Computed values

Calculations on the band of the bend of OH bonded to Ga and In (the lower in wavenumber of 2 such; one mode per cell) at the reacting site after the step O-GaMe2* + H2O → O-GaMe(OH)* + CH4 (earlier: GaMe3 binds at O-H and loses Me as CH4) on amorphous InGaZnO4 with a surface OH density of 6.9 nm⁻² (1.2 nm² cell) with r²SCAN+rVV10 (remark: one small patch, and a learned potential made the glass; the product may have lower forms) yield a portion of the band attributable to the stated motion of 62 %.
With PBEsol on r²SCAN geometries, we obtain for interstitial Mn in TiTaN2 in I41/amd (an ordered alloy) (remark: not checked against measurements) a solution energy of Mn relative to bulk Mn of 5.89 eV.
With DD-PBE0, we obtain for H interstitial in amorphous In-Si-Zn-O (In:Si:Zn = 3:1:2) (145-atom sample no. 1, Fermi level at the conduction band minimum, against ½H2) (remark: a learned potential made the glass; the activation energy is too high, to judge by measurements on In-Ga-Zn oxides) a ΔEf(min) + ΔEm(long-range) for charge state +1 of 0.63 eV.
Calculations on the reaction AlCl3(g) → AlCl2* + Cl* (dissociative adsorption; AlCl2 goes to the N atom and Cl to the Al atom) at two bonded surface atoms (bare Al and bare N) on clean AlN(11-20) (1.07 nm² cell) with RPBE//r²SCAN+rVV10 (remark: r2SCAN+rVV10 missed its lab check on barriers) yield an Ea (from the adsorbed state) of 2.70 eV, an energy of the transition state with respect to the infinitely separated reactants of 0.34 eV and an Eb,rev from an intermediate state of 2.68 eV.
Calculations on a Mo atom (bonded to 2 O and 2 Cl, and to 2 O of the surface) of intact adsorbed MoO2Cl2 on hydroxylated monoclinic HfO2(-111), with 2.3 terminal OH, 2.3 bridging OH and 2.3 H2O per nm² (coverage 0.76 per nm²) with PBEsol ΔSCF on r²SCAN+rVV10 geometries (remark: not checked against measurements; a bond of the surface opens; less sure, as electrons probably drifted into a level that the hole pulls down; less sure for a transition metal in a compound) yield a Mo 3d5/2 binding energy minus that of Mo coordinated by 2 O and 2 Cl in gas-phase MoO2Cl2 of -2.19 eV.
Calculations on a Zn atom (bonded to 4 O; 2.93 Å from the defect) at an O vacancy holding one H (charge -1; as H on metal; the missing O was bonded to 3 In; nearest metals In at 1.8 Å, In at 2.3 Å, In at 2.5 Å, Zn at 2.9 Å and Ga at 3.0 Å) in amorphous oxide with a metal composition of In:Ga:Zn = 2:3:1 with DFT-r2SCAN (remark: not checked against measurements; a learned potential made the glass; metals trap two of the electrons, and in HSE06 such forms are almost never as stable as charge +1; without the cell's charged background, about 0.2 eV higher per unit of positive charge; with the core hole its sign may differ) yield a Zn 1s binding energy shift in the initial-state approximation, relative to the Zn mean in the pristine film of 0.38 eV and a change in the atom's initial-state Zn 1s binding energy on introducing the defect of 0.17 eV.
Calculations on the etch reaction 1/2 La2O3(s) + 3 Htfac(g) → La(tfac)3(g) + 1.5 H2O(g) (tfac = trifluoroacetylacetonate) of La2O3 (bulk) in P-3m1 with HSE06-D3(BJ)//r²SCAN+rVV10 (remark: only r2SCAN+rVV10 has a lab check's verdict) yield an overall ΔE per removed atom of -0.38 eV.
Calculations on NbN in Fm-3m (under a constant hydrostatic pressure of 8 GPa, in tension along [111], other stresses relaxed, stress and strain counted from the hydrostatic state) with DFT-r2SCAN (remark: in r2SCAN the structure is unstable, or nearly so, even before it's strained) yield a ΔH at tensile strain ε = 25% of 368.5 meV atom⁻¹, a ΔH at tensile strain ε = 27.5% of 458.4 meV atom⁻¹, a ΔH at tensile strain ε = 30% of 558.5 meV atom⁻¹, a ΔH at tensile strain ε = 32.5% of 668.0 meV atom⁻¹, a ΔH at tensile strain ε = 35% of 786.7 meV atom⁻¹ and a ΔH at tensile strain ε = 37.5% of 913.6 meV atom⁻¹.
With r²SCAN+rVV10//rev-vdW-DF2, we obtain for the reaction SiCl3* → SiCl2* + Cl* on Ni-terminated δ-Ni2Si(100) (axes b < a < c) precovered with 5.7 SiCl per nm² (1.05 nm² cell) (remark: the same calculation in rev-vdW-DF2 missed its lab check on clean surfaces' barriers; the layer rearranges into a higher form than its reference, and a lower one may exist) an activation energy from the adsorbed reactant of 0.15 eV, a transition-state energy relative to the separately adsorbed products of 0.44 eV and a TS energy shift, covered minus clean surface, gas-referenced of 1.30 eV.
With DD-PBE0 on HSE06 geometries, we obtain for osmium on the titanium site in tetragonal SrTiO3 (charge 0, spin 1, about C1 symmetry, nucleus: Os with 6 O at 1.93 to 2.00 Å, part of the defect and with the most spin) (remark: transition-metal guests' couplings missed their lab check; some of the distortion may be the host's own; the orbital term is left out, and may be large; the isotropic part lacks core polarization) an Os-189 anisotropic HFCC b (A∥ = a + 2b) of 37.4 MHz.
With r²SCAN+rVV10, we obtain for HfO2:Y (Pca2₁, Y on 12.5% of cation sites, 3.12% of O sites vacant for charge balance), dopants filling adjacent (010) cation planes in turn (stress-free, Hf28Y4O62 cell, uniform polarization reversal with the polar and spacer layers swapping roles) a transition-state volume per cation of 33.78 Å3 and a theoretical bandgap energy (at the transition state) of 4.33 eV.
Calculations on COOH on Ir(111) with 1.9 hfac nm⁻² preadsorbed (1.61 nm² cell, hfac: hexafluoroacetylacetonate) with rev-vdW-DF2 yield a net adsorbate charge (Bader partitioning of the electron density) of -0.18 e, a ΔΦ (after minus before adsorption) of 0.03 eV and an upper end of the adsorbate's harmonic vibrational spectrum of 3047 cm⁻¹.
Calculations on the band of the O-H stretch of weakly hydrogen-bonded OH bonded to Si (mixed with the O-H stretch of OH bonded to Si; one mode per cell) at the reacting site after the step B-O-H* + HfCl4 → B-O-HfCl3* + HCl (earlier: BCl3 binds at O-H and loses Cl as HCl, then H2O replaces the grafted group's Cl with OH, releasing HCl (twice)) on SiO2(101) (α-cristobalite, 4.9 single silanols/nm²) (1.6 nm² cell) with r²SCAN+rVV10 (remark: the product may have lower forms) yield a ⟨d⟩ of the stretching bonds of 0.964 Å, a Cartesian interatomic force constant along the bond of 48.9 eV/Å², a portion of the band attributable to the stated motion of 48 % and a H···O H-bond distance of 2.48 Å.
With r²SCAN on r²SCAN+rVV10 geometries, we obtain for one Ar atom in MgAl2O4 in non-crystalline form (at one cell's bottleneck, in a ring of 4 Al, 1 Mg and 5 O atoms, centred 1.12 Å from the nearest atom of the undisturbed glass, closest contact Ar to Al 2.24 Å) (remark: not checked against measurements; a learned potential made the glass; bonds of the glass change; a lower path may be missing) a percolation barrier for permeation through the glass, measured from the free gas of 4.39 eV and a bottleneck energy of the easiest diffusion path through the glass, relative to the most stable site of 3.40 eV.
Calculations on Hf at the Σ19 (116) symmetric tilt grain boundary about [1-10] in bcc Mo (most stable site, one solute atom per 0.61 nm²) with DFT-r2SCAN yield a distance from the Hf solute to the nearest Mo atom of 2.74 Å, a Bader partial charge of the Hf impurity atom of 1.47 e and a site volume of the Hf solute from Voronoi tessellation of 20.7 Å3.
Calculations on a surface Ni atom (bonded to H and 5 Si, and to Si of the adsorbate; 0.2 Å above the adsorbate-free surface's top heavy atom) beside intact adsorbed SiH2(NEt2)2 on clean NiSi(010) slab (Miller indices referred to the Pnma cell with b shortest) (coverage 0.44 per nm²) with r²SCAN on r²SCAN+rVV10 geometries (remark: the thin slab distorts; the surface is metastable, as it has a lower form) yield a Bader charge on Ni in the ground state of -0.17 e and a Bader charge of Ni with the core hole (hole charge included) of 0.14 e.